Computed values

1. Si: silicon with 3 O added, structure beed22: r2SCAN meta-GGA energy from the start -0.59 eV